- Fm-3m SnTe(111) on P63/mmc BN(0001): r2SCAN+rVV10 interfacial work of separation 0.205 J m-2, shortest interatomic distance across the interface 3.46 Å, interface dipole (ID) 0.282 eV
- In(101) [I4/mmm]/TaN(10-10) [P-6m2], fit 4: r2SCAN+rVV10 interfacial work of separation 1.21 J m-2, shortest interatomic distance across the interface 2.32 Å, ΔΦ (In relative to TaN) -1.46 eV